Simulation summary

According to r2SCAN-D4//ωB97X-D3(BJ), the gas-phase dissociative electron attachment e⁻ + Ge(CH2tBu)Cl3 → Ge(CH2tBu)Cl2⁻ + Cl (remark: not checked against measurements) has a thermochemical onset at 0 K of 1.15 eV.
At the CCSD(T)//ωB97X-D3(BJ) level, the gas-phase electron–MoOCl4 collision process yielding the MoOCl3⁺ fragment ion, a neutral Cl atom and 2 free electrons (remark: not checked against measurements; some of this molecule's thresholds have a large triples correction) shows a thermochemical onset at 0 K of 10.64 eV.
At the ωB97M-V//ωB97X-D3(BJ) level, the gas-phase dissociative electron attachment e⁻ + Zr(NH2)(NMe2) → Zr(NMe2)⁻ + NH2 (remark: not checked against measurements; a ground state's spin is unsure; spin-contaminated) shows a thermochemical onset at 0 K of 3.83 eV.
At the r2SCAN-D4//ωB97X-D3(BJ) level, the gas-phase dissociative electron attachment e⁻ + HfCpH2 → HfCpH + H⁻ (remark: not checked against measurements; a ground state's spin is unsure; a structure keeps a stray imaginary mode) shows a thermochemical onset at 0 K of 2.47 eV.
According to ωB97M-V//ωB97X-D3(BJ), dissociative electron capture by gaseous ZnCl(OAc) to form the ZnCl⁻ anion and neutral OAc (remark: not checked against measurements) has a thermochemical onset at 0 K of 2.27 eV.
According to CCSD(T)//ωB97X-D3(BJ), the gas-phase electron–IrCl3 collision process yielding the IrCl2⁺ fragment ion, a neutral Cl atom and 2 free electrons (remark: not checked against measurements) has a thermochemical onset at 0 K of 12.37 eV.
According to ωB97M-V//ωB97X-D3(BJ), the gas-phase dissociative ionization e⁻ + Ru(allyl)Br → Ru(allyl) + Br⁺ + 2 e⁻ (remark: not checked against measurements) has a thermochemical onset at 0 K of 15.20 eV.
At the CCSD(T)//ωB97X-D3(BJ) level, the gas-phase dissociative ionization e⁻ + CF3COMe → CF3CO⁺ + CH3 + 2 e⁻ (parent molecule: 1,1,1-trifluoroacetone) shows a thermochemical onset at 0 K of 12.34 eV.
According to B2GP-PLYP-D3(BJ)//ωB97X-D3(BJ), the reaction La(SiH3)3(g) + e⁻ → La(SiH3)2(g) + SiH3⁻(g) (remark: not checked against measurements) has a thermochemical onset at 0 K of 1.12 eV.
At the r2SCAN-D4//ωB97X-D3(BJ) level, the gas-phase dissociative electron attachment e⁻ + SnCl2(NEt2) → SnCl(NEt2) + Cl⁻ (remark: not checked against measurements) shows a thermochemical onset at 0 K of -1.10 eV.
At the ωB97M-V//ωB97X-D3(BJ) level, the gas-phase ion-pair formation e⁻ + ZrF3(NMe2) → ZrF3⁺ + NMe2⁻ + e⁻ (remark: not checked against measurements) shows a thermochemical onset at 0 K of 11.26 eV.
According to r2SCAN-D4//ωB97X-D3(BJ), the process e⁻ + Zr(NH2) → Zr⁻ + NH2 (DEA, gas phase) (remark: not checked against measurements; a ground state's spin is unsure; an atom's spin-orbit lowering may be too small) has a thermochemical onset at 0 K of 3.28 eV.
According to B2GP-PLYP-D3(BJ)//ωB97X-D3(BJ), the gas-phase dissociative ionization e⁻ + RhCp(CO)(NCMe) → Rh(CO)(NCMe)⁺ + Cp + 2 e⁻ (NCMe: acetonitrile) (remark: not checked against measurements; a ground state's spin is unsure) has a thermochemical onset at 0 K of 10.12 eV.
According to CCSD(T)//ωB97X-D3(BJ), the gas-phase dissociative electron attachment e⁻ + GeEt → Ge⁻ + C2H5 (remark: not checked against measurements) has a thermochemical onset at 0 K of 1.14 eV.
At the B2GP-PLYP-D3(BJ)//ωB97X-D3(BJ) level, the gas-phase dissociative ionization e⁻ + GaCl(NMe2)2 → GaCl(NMe2) + NMe2⁺ + 2 e⁻ (remark: not checked against measurements; a ground state's spin is unsure; the ion is taken intact, though it has a lower isomer) shows a thermochemical onset at 0 K of 11.97 eV.
At the ωB97M-V//ωB97X-D3(BJ) level, the gas-phase dissociative electron attachment e⁻ + Ta(NtBu)H3 → TaH3 + NtBu⁻ (remark: not checked against measurements) shows a thermochemical onset at 0 K of 6.23 eV.
At the r2SCAN-D4//ωB97X-D3(BJ) level, the gas-phase dissociative electron attachment e⁻ + TiCl2(OtBu) → TiCl(OtBu)⁻ + Cl (remark: not checked against measurements) shows a thermochemical onset at 0 K of 4.19 eV.
According to B2GP-PLYP-D3(BJ)//ωB97X-D3(BJ), the gas-phase DEA reaction ZrCl4 + e⁻ → ZrCl3⁻ + Cl (remark: not checked against measurements; a ground state's spin is unsure; spin-contaminated) has a thermochemical onset at 0 K of 3.63 eV.
According to B2GP-PLYP-D3(BJ)//ωB97X-D3(BJ), dissociative ionization of gaseous AlH2(OH2) into AlH(OH2) + H⁺ + 2 e⁻ by electron impact (remark: not checked against measurements; a structure keeps a stray imaginary mode) has a thermochemical onset at 0 K of 15.86 eV.
At the B2GP-PLYP-D3(BJ)//ωB97X-D3(BJ) level, the gas-phase dissociative electron attachment e⁻ + Co(CO)2(NO)(NH3) → Co(CO)2(NH3)⁻ + NO (remark: not checked against measurements; the double hybrid and the other functionals disagree) shows a thermochemical onset at 0 K of -1.63 eV.
At the ωB97M-V//ωB97X-D3(BJ) level, the gas-phase DEA reaction PFBr2 + e⁻ → PFBr⁻ + Br (remark: not checked against measurements) shows a thermochemical onset at 0 K of 1.38 eV.
At the PBE0-D3(BJ)//ωB97X-D3(BJ) level, the gas-phase dissociative ionization e⁻ + MeCHO → CH3CO⁺ + H + 2 e⁻ (parent molecule: acetaldehyde) shows a thermochemical onset at 0 K of 10.70 eV.
At the ωB97M-V//ωB97X-D3(BJ) level, the gas-phase dissociative ionization e⁻ + Mo(NtBu)2(OH) → Mo(NtBu)(OH) + NtBu⁺ (rearranged) + 2 e⁻ (remark: not checked against measurements) shows a thermochemical onset at 0 K of 10.35 eV.
According to r2SCAN-D4//ωB97X-D3(BJ), the gas-phase ion-pair formation e⁻ + SiH2Et → SiH2⁻ + C2H5⁺ + e⁻ (remark: not checked against measurements) has a thermochemical onset at 0 K of 9.62 eV.